DFT results

Formula, Space group, Functional, Formation energy [eV per atom]
Th(NO3)2(OH)2·2H2O, C2/c, r2SCAN+rVV10, -1.32
Cu2Cs2Si8O19, "P21/m, no. 11", r2SCAN, -2.66
TiK2Se3, "C2/c, no. 15", r2SCAN+rVV10, -1.45
Ta6NbMo2, C2/m, r2SCAN, -0.09
ScAgTl2Cl6, "R-3, no. 148", r2SCAN+rVV10, -1.65
ordered AgBr0.75Cl0.25, "Pmmn, no. 59", r2SCAN+rVV10, -0.43
NiCoSi, "Pnma, no. 62", r2SCAN, -0.35
RePOCl8, "Pnma, no. 62", r2SCAN+rVV10, -1.06
Y4La5Ca, "P4/mmm, no. 123", r2SCAN, 0.02
CuGa3, P4/mmm, r2SCAN, 0.07
Au12Ag3Cr, "P4/mmm, no. 123", r2SCAN, -0.06
SnNpK2O6, "Fm-3m, no. 225", r2SCAN, -2.45
Ba5As2OS, "Cmc21, no. 36", r2SCAN+rVV10, -1.91
CdPbLi2O4, "I-42m, no. 121", r2SCAN, -1.46
CuY2S, "Cmcm, no. 63", r2SCAN, -1.28
NpNa3Cl6, "R-3, no. 148", r2SCAN+rVV10, -2.24
BaGeF6, R-3m, r2SCAN, -3.31
Ni3SrGe2, "P63/mmc, no. 194", r2SCAN, -0.46
CrMg30YO32, "P4/mmm, no. 123", r2SCAN+U, -2.96
double hexagonal close-packed FeH, -, r2SCAN, 0.07
Ga4Ir5W, "P4/mmm, no. 123", r2SCAN, -0.40
Bi4Ca2Ba3, "C2/m, no. 12", r2SCAN+rVV10, -1.07
RhCoCr2, "I4/mmm, no. 139", r2SCAN, 0.04
Al6Hf2Ge, "C2/m, no. 12", r2SCAN, -0.28